DFT results

ωB97M-V/SMD//B3LYP-D4 predicts that the aqueous cleavage of the Si-Br bond of Si(SiH3)3-Br (a cluster model of silicon after a halogen's etch) by OH⁻ (4 further explicit waters, etchant at 1 mol/L, direct path with no adduct) (remark: this method missed its lab check; rough, as its top isn't a saddle) has an in vacuo electronic energy contribution to the free energy of activation at 25 °C of -67.4 kJ/mol, a continuum solvation contribution to the Gibbs energy of activation at 25 °C of 40.4 kJ/mol, a ZPE contribution to ΔG‡ at 25 °C of 4.5 kJ/mol, a thermal enthalpy contribution to ΔG‡ at 25 °C of 1.5 kJ/mol and a ΔG‡ − ΔH‡ at 25 °C (entropic term, −TΔS‡) of 51.6 kJ/mol.

ωB97M-V/SMD//B3LYP-D4 gives the aqueous oxidation of the Ge-Ge bond of GeH2(OH)-GeH3 (a cluster model of germanium) by H2O2 with NH3 (3 further explicit waters, etchant at 1 mol/L, its parts already together, one-step oxidation) (remark: this method missed its lab check; ωB97M-V's barriers for Ge and SiGe are far above those from measured etch rates) an in vacuo electronic energy contribution to the free energy of activation at 25 °C of 42.9 kJ/mol, a continuum solvation contribution to the Gibbs energy of activation at 25 °C of 7.4 kJ/mol, a ZPE contribution to ΔG‡ at 25 °C of 7.0 kJ/mol, a thermal enthalpy contribution to ΔG‡ at 25 °C of -1.3 kJ/mol and a ΔG‡ − ΔH‡ at 25 °C (entropic term, −TΔS‡) of 57.9 kJ/mol.